| Compound | Space group | System | Method | Remark | Result |
|---|---|---|---|---|---|
| Gd₃SnO | Pm3̄m | (110) surface plane | r2SCAN+rVV10 | - | E_vac − EF 3.2 eV |
| NbCoRu | Imma | (121) surface | r²SCAN | - | surface formation energy 2.5 J/m^2 |
| BiMgO₃ | R3 | - | r²SCAN | - | volume per atom 13 Å3/atom |
| Ti₂GeSi₃ | Pmmn | dilute Pd impurity | r²SCAN | - | dissolution energy of palladium -0.82 eV; Pd solution enthalpy at saturation 0.20 eV; volume change per Pd solute atom 0.7 Å3 |
| ruthenium metal (Ru) | Fm3̄m | (111) surface plane | r²SCAN | - | surface formation energy 2.6 J/m^2 |
| Ga₂SnTe | I4̄2d | - | r²SCAN | - | ion-clamped dielectric constant (r²SCAN) 16.76 |
| Sr2GaSbO6 | I4/m | (001) surface | r2SCAN+rVV10 | from the mean of two faces 2.2 eV apart; about 2.0 eV more on a face of like energy | electron affinity Eea calculated with a semilocal XC functional 2.94 eV; ionization potential (semilocal DFT) 5.28 eV |
| TiCo₄Ge₃ | P4/mmm | - | r²SCAN | - | incompressibility 185 GPa |
| BaSr7Mn2Ti6O24 | Amm2 | - | r2SCAN+U | - | magnetic moment 0.0 μB per atom |
| cubic perovskite cesium calcium fluoride | Pm3̄m | - | r²SCAN | - | magnetic moment 0.0 μB per atom |
| AuCu3-type ScIn₃ | - | (111) surface plane | RPBE | - | ΔE_H (RPBE) 0.23 eV |
| AgCd2AlSe2S2 | Cm | - | G₀W₀@r2SCAN (with r2SCAN's spin-orbit coupling added) | - | calculated G0W0+SOC direct band gap 1.84 eV; calculated G₀W₀+SOC gap difference Eg(direct) − Eg(fundamental) 0.00 eV |